Computed values

DFT-r2SCAN run on Ti2MoCN2 (space group I4/mmm) finished: ΔEf = -1.2 eV/atom